Simulation summary

r2SCAN gives the (20-1) facet of Sr2In2O5 [C2/m, #12] (outermost layer half a layer of O, subsurface Sr) an empty surface state depth below EC of 0.19 eV and a tensile surface stress τ averaged over in-plane directions of 1.5 N/m.
r2SCAN predicts that the (010) surface of La2RhCuZn4 [Amm2] (ending in La2RhCuZn4 over La2RhCuZn4) has a specific surface energy of 1.23 J m⁻².
HSE06 gives the (100) facet of Zn3P2S8 [P-4n2, #118] (outermost layer half a layer of P2S4, subsurface 2 S, from the bulk band edges) an electron affinity of 3.47 eV.
r²SCAN with HSE06 band edges gives Ge on As's site in FeSi4As4 [P1] (site 1a at 0.33 0.23 0.77) (remark: further charges may be stable) an acceptor ionization energy (0/1−) of 0.84 eV and a (0/1−) acceptor level below the conduction band of 0.90 eV.
r²SCAN+rVV10 with HSE06 band edges predicts that a vacancy on the molybdenum sublattice (VMo) in MgMoTeO6 [P2_12_12, #18] has a (2+/1+) double donor level above the valence band of 1.08 eV, a (2+/1+) double donor level below the conduction band of 3.11 eV, a (1+/0) donor level above the valence band of 1.23 eV, a donor ionization energy (1+/0) of 2.96 eV, a (0/2−) transition level above the valence band of 1.70 eV and a (0/2−) transition level below the conduction band of 2.49 eV.
HSE06 predicts that the (001) facet of AgCu2PS4 [I-42m, #121] (outermost layer half a layer of Cu, subsurface 2 S, from the bulk band edges) has an electron affinity of 3.08 eV.
HSE06 gives CaSnS2 [P21/m] a theoretical Eg (monolayer) of 1.39 eV.
HSE06 predicts that Ti migration by the interstitial mechanism in InP (zinc-blende, charge +2, unpaired electrons: 2) has a barrier to long-range migration in 3D of 1.11 eV.